r²SCAN gives Ba₈Zr₃Sb₄O₂₄ (Cmmm, No. 65) a cell volume per atom of 14.7 Å3/atom.
r²SCAN+U predicts that calcium ferrate(IV) (Pnma, No. 62) has a cell volume per atom of 10.7 Å3/atom.